Calculated properties

At the DFT-PBEsol level, a 2-atom Mn cluster on θ-TaN(0001), with a full layer of NH in the places of the next N (lowest form found, unreacted with the surface) (remark: the same calculation in r2SCAN+rVV10 missed its lab check; rests on an intact structure that is metastable against reacting with the surface; an idealized termination) shows a binding energy per atom against isolated adatoms (positive if bound) of -0.04 eV, an energy to detach one atom as an isolated adatom of -0.08 eV and a binding energy per atom against free atoms (positive if bound) of 2.95 eV.